Calculations on Ca4Ni3FeO8 (#166) with r²SCAN+U yield a ρ of 4.78 g cm⁻³.